Simulation summary

r²SCAN+rVV10 run on Cs3Nd2BiSe6 in C2/m finished: energy spacing of the two uppermost valence bands = 0.05 eV
r2SCAN run on Zr2CoRu in P4/mmm finished: 4d orbital population per Zr atom (occupied states) = 3.0, normalized first moment of the occupied Zr 4d projected density of states about E_F = -2.56 eV, 3d orbital population per Co atom (occupied states) = 7.7, normalized first moment of the occupied Co 3d projected density of states about E_F = -2.39 eV, 4d orbital population per Ru atom (occupied states) = 7.4, normalized first moment of the occupied Ru 4d projected density of states about E_F = -2.68 eV
r2SCAN run on Hg3La in P63/mmc finished: C_abs/V of a small sphere in water (400–700 nm) = 23 μm²/μm³, C_abs/V of a small sphere in water (700–1350 nm) = 4.6 μm²/μm³
r²SCAN+rVV10 run on C10H14BrN3O2 in Cc finished: theoretical minimum direct energy gap = 2.91 eV
r2SCAN run on Al2Ir2Mn2TaTi in P-4m2 finished: magnetization = 0.11 T, DOS spin polarization at E_F = -96 %
r²SCAN+rVV10 run on CuNiMnTe3 in P21/m finished: electronic density of states at the Fermi level N(E_F) = 0.44 per eV per atom
r²SCAN+rVV10 shifted to the HSE06 gap run on Cs3NpS8Sc3 in R-3m finished: photon energy at which the direct absorption coefficient reaches 1 μm⁻¹ = 3.31 eV, theoretical E_onset − E_g = 0.50 eV, photon energy at which the direct absorption coefficient reaches 10 μm⁻¹ = 4.04 eV, α at 589 nm (direct transitions only) = 0.00 per μm, limiting efficiency of a 0.5-micrometre-thick solar cell based on the direct absorption spectrum = 2.2 %
r2SCAN run on AlSi3Sr3 in C2/m (remark: metallic, and in good metals electrons carry most of the heat) finished: B/G = 1.38, longitudinal sound velocity v_L = 5.06 km s⁻¹, v_t = 3.07 km s⁻¹, Debye sound velocity v_D = 3.39 km s⁻¹, Debye temperature T_D = 340 K, κ_ph,min = 0.71 W/m-K